| Compound | Symmetry | Method | Result |
|---|---|---|---|
| trigonal PbCrPuO₆ (lead chromium plutonium oxide) | P3̄1c, #163 | r2SCAN+U | average volume of lead atoms by Bader partitioning 21.6 Å³; average volume of chromium atoms by Bader partitioning 7.6 Å³; average volume of plutonium atoms by Bader partitioning 13.4 Å³; average volume of oxygen atoms by Bader partitioning 14.6 Å³ |
| hexagonal Na₃La₉O₃(BO₃)₈ | P6̄2m, #189 | DFT (r2SCAN) | average volume of sodium atoms by Bader partitioning 8.7 Å³; average volume of lanthanum atoms by Bader partitioning 17.9 Å³; average volume of boron atoms by Bader partitioning 1.6 Å³; average volume of oxygen atoms by Bader partitioning 14.7 Å³ |
| tetragonal Mg-Ti-Co compound MgTi₂Co₃ | P4/mmm, #123 | DFT (r2SCAN) | average volume of magnesium atoms by Bader partitioning 5.6 Å³; average volume of titanium atoms by Bader partitioning 9.6 Å³; average volume of cobalt atoms by Bader partitioning 18.7 Å³ |
| Ba4PtGa4 | P42/nmc | DFT (r2SCAN) | average volume of barium atoms by Bader partitioning 33.4 Å³; average volume of platinum atoms by Bader partitioning 28.1 Å³; average volume of gallium atoms by Bader partitioning 32.8 Å³ |
| Fr2HgF6 | Fm-3m | DFT (r2SCAN) | average volume of francium atoms by Bader partitioning 39.7 Å³; average volume of mercury atoms by Bader partitioning 13.6 Å³; average volume of fluorine atoms by Bader partitioning 17.0 Å³ |
| hexagonal Sc-Mn-Bi compound Sc₆MnBi₂ | P6̄2m, #189 | DFT (r2SCAN) | average volume of scandium atoms by Bader partitioning 14.9 Å³; average volume of manganese atoms by Bader partitioning 39.6 Å³; average volume of bismuth atoms by Bader partitioning 42.6 Å³ |
| orthorhombic Nb-V-Ru compound Nb₂VRu₅ | Pbam, #55 | DFT (r2SCAN) | average volume of niobium atoms by Bader partitioning 12.1 Å³; average volume of vanadium atoms by Bader partitioning 9.2 Å³; average volume of ruthenium atoms by Bader partitioning 16.7 Å³ |
| Sr3ZnAl3 | C2/m | DFT (r2SCAN) | average volume of strontium atoms by Bader partitioning 22.9 Å³; average volume of zinc atoms by Bader partitioning 29.5 Å³; average volume of aluminum atoms by Bader partitioning 35.6 Å³ |